GaAs/Al0.6875Ga0.3125As0.75P0.25 on GaAs0.125P0.875(110) was studied in HSE06 + SOC, where its electron barrier from the first layer into the second equals -0.231 eV, its hole barrier from the first layer into the second equals 0.563 eV, its calculated first layer's gap equals 1.23 eV and its calculated second layer's gap equals 1.56 eV.
the junction between silicon and Ge0.5Si0.5 on Si0.84375Ge0.15625(001) was studied in HSE06 + SOC, where its electron barrier from the first layer into the second equals 0.278 eV, its hole barrier from the first layer into the second equals -0.446 eV, its calculated first layer's gap equals 1.03 eV and its calculated second layer's gap equals 0.858 eV. As measured, the interface of Si with Si0.5Ge0.5 has a conduction band offset of 130 meV, or 0.13 eV (Si0.5Ge0.5's edge is the higher, film, strained, on Si0.75Ge0.25 buffer, error 60 meV, in situ x-ray photoemission) and a valence band offset of 360 meV (Si0.5Ge0.5's edge is the higher, film, strained, on unstrained Si (y = 0), error 60 meV, in situ x-ray photoemission).
the junction between β-Ga1.5Al0.5O3 and β-Ga1.25Al0.75O3 on β-Ga1.25Al0.75O3(010) was studied in a dielectric-dependent hybrid + SOC, where its electron barrier from the first layer into the second equals 0.298 eV, its calculated first layer's gap equals 5.62 eV and its calculated second layer's gap equals 5.97 eV.
Within HSE06 + SOC, the junction between Mg0.5625Zn0.4375S and Zn0.5625Mg0.4375S0.5625Se0.4375 on GaAs(001) is found to have an electron barrier from the first layer into the second of -0.147 eV, a hole barrier from the first layer into the second of -0.459 eV, a calculated first layer's gap of 3.78 eV and a calculated second layer's gap of 3.17 eV.
Al0.75Ga0.25As0.3125P0.6875/In0.25Al0.75P on GaP(110) was studied in HSE06 + SOC, where its electron barrier from the first layer into the second equals -0.131 eV, its hole barrier from the first layer into the second equals 0.102 eV, its calculated first layer's gap equals 1.87 eV and its calculated second layer's gap equals 1.84 eV.
Within a dielectric-dependent hybrid + SOC, the junction between β-In0.25Al0.75GaO3 and β-AlGa0.5In0.5O3 on β-Ga2O3(010) is found to have an electron barrier from the first layer into the second of -0.469 eV, a calculated first layer's gap of 5.54 eV and a calculated second layer's gap of 5.14 eV.
the junction between zinc selenide and Mg0.625Zn0.375S on GaAs(001) was studied in HSE06 + SOC, where its electron barrier from the first layer into the second equals 0.374 eV, its hole barrier from the first layer into the second equals 1.16 eV, its calculated first layer's gap equals 2.32 eV and its calculated second layer's gap equals 3.85 eV.
Al0.0625Ga0.9375As0.375P0.625/In0.0625Al0.9375P on GaAs(001) was studied in HSE06 + SOC, where its electron barrier from the first layer into the second equals -0.451 eV, its hole barrier from the first layer into the second equals 0.666 eV, its calculated first layer's gap equals 1.71 eV and its calculated second layer's gap equals 1.92 eV.
Within HSE06 + SOC, the junction between MgTe0.0625S0.9375 and Cd0.9375Zn0.0625S on GaAs(001) is found to have an electron barrier from the first layer into the second of -1.40 eV, a hole barrier from the first layer into the second of -0.133 eV, a calculated first layer's gap of 3.63 eV and a calculated second layer's gap of 2.10 eV.
Within a dielectric-dependent hybrid + SOC, KTa0.75Nb0.25O3/Ba0.5Sr0.5TiO3 on SrTiO3(001) (remark: this method failed a lab check: barrier for electrons) is found to have an electron barrier from the first layer into the second of 0.207 eV.
the junction between Ga0.4375Al0.5625As and gallium phosphide on GaAs0.5P0.5(001) was studied in HSE06 + SOC, where its electron barrier from the first layer into the second equals -0.0429 eV, its hole barrier from the first layer into the second equals 0.175 eV, its calculated first layer's gap equals 1.78 eV and its calculated second layer's gap equals 1.91 eV.
Within HSE06 + SOC, In0.75Ga0.25P/In0.875Al0.125As0.125P0.875 on GaAs(001) is found to have an electron barrier from the first layer into the second of 0.0154 eV, a hole barrier from the first layer into the second of -0.0761 eV, a calculated first layer's gap of 1.61 eV and a calculated second layer's gap of 1.55 eV.
the junction between AlSb0.4375As0.5625 and Al0.4375In0.5625As on InP(001) was studied in HSE06 + SOC, where its electron barrier from the first layer into the second equals -0.413 eV, its hole barrier from the first layer into the second equals 0.153 eV, its calculated first layer's gap equals 1.55 eV and its calculated second layer's gap equals 1.29 eV.
Within HSE06 + SOC, In0.125Al0.875N/Al0.875Ga0.125N on In0.125Al0.875N(10−10) is found to have an electron barrier from the first layer into the second of 0.502 eV, a calculated first layer's gap of 4.41 eV and a calculated second layer's gap of 5.10 eV.
Within HSE06 + SOC, the junction between AlP0.875As0.125 and Ga0.8125Al0.1875As on GaAs0.75P0.25(001) is found to have an electron barrier from the first layer into the second of 0.495 eV, a hole barrier from the first layer into the second of -0.873 eV, a calculated first layer's gap of 1.97 eV and a calculated second layer's gap of 1.59 eV.
Within HSE06 + SOC, the junction between aluminum arsenide and AlP0.25As0.75 on GaAs0.875P0.125(001) is found to have an electron barrier from the first layer into the second of -0.0706 eV, a hole barrier from the first layer into the second of 0.125 eV, a calculated first layer's gap of 1.93 eV and a calculated second layer's gap of 1.98 eV.
Within HSE06 + SOC, GaAs/In0.4375Al0.25Ga0.3125As0.4375P0.5625 on GaAs(001) is found to have an electron barrier from the first layer into the second of 0.149 eV, a hole barrier from the first layer into the second of 0.308 eV, a calculated first layer's gap of 1.30 eV and a calculated second layer's gap of 1.76 eV.
Within HSE06 + SOC, the junction between GaSb0.3125As0.6875 and Al0.1875Ga0.8125As0.6875Sb0.3125 on AlAs(001) is found to have an electron barrier from the first layer into the second of 0.168 eV, a hole barrier from the first layer into the second of 0.0914 eV, a calculated first layer's gap of 0.900 eV and a calculated second layer's gap of 1.16 eV.
Within HSE06 + SOC, the junction between MgTe0.375Se0.625 and Cd0.9375Zn0.0625Se on GaSb(001) is found to have an electron barrier from the first layer into the second of -1.33 eV, a hole barrier from the first layer into the second of -0.0892 eV, a calculated first layer's gap of 2.82 eV and a calculated second layer's gap of 1.40 eV.
Within HSE06 + SOC, the junction between AlSb0.125As0.875 and Al0.75Ga0.25As0.9375Sb0.0625 on GaAs(001) is found to have an electron barrier from the first layer into the second of 0.152 eV, a hole barrier from the first layer into the second of 0.00995 eV, a calculated first layer's gap of 1.62 eV and a calculated second layer's gap of 1.79 eV.
Within HSE06 + SOC, the junction between GaP0.5625As0.4375 and In0.0625Al0.9375As0.0625P0.9375 on In0.0625Al0.9375P(001) is found to have an electron barrier from the first layer into the second of -0.562 eV, a hole barrier from the first layer into the second of 0.793 eV, a calculated first layer's gap of 1.97 eV and a calculated second layer's gap of 2.20 eV.
GaAs0.375Sb0.625/In0.4375Al0.25Ga0.3125As0.4375Sb0.5625 on GaSb(001) was studied in HSE06 + SOC, where its electron barrier from the first layer into the second equals 0.161 eV, its hole barrier from the first layer into the second equals 0.246 eV, its calculated first layer's gap equals 0.254 eV and its calculated second layer's gap equals 0.661 eV.
Within HSE06 + SOC, Ge/Si0.15625Ge0.84375 on Si0.3125Ge0.6875(001) is found to have an electron barrier from the first layer into the second of 0.0224 eV, a hole barrier from the first layer into the second of 0.163 eV, a calculated first layer's gap of 0.699 eV and a calculated second layer's gap of 0.884 eV.
the junction between In0.1875Al0.5Ga0.3125P and Al0.875Ga0.125As0.5625P0.4375 on GaAs0.875Sb0.125(001) was studied in HSE06 + SOC, where its electron barrier from the first layer into the second equals -0.0196 eV, its hole barrier from the first layer into the second equals -0.0332 eV, its calculated first layer's gap equals 1.86 eV and its calculated second layer's gap equals 1.81 eV.